{"compound": "Ar at the Cu Σ3 (111)[1-10] symmetric tilt GB (fcc)", "system": "preferred segregation site, areal solute density 1/0.66 nm⁻²", "method": "r²SCAN", "shortest Ar-Cu distance from the solute [Å]": 2.64, "Bader charge of the Ar solute [e]": -0.15, "Voronoi volume of the Ar solute [Å³]": 13.3}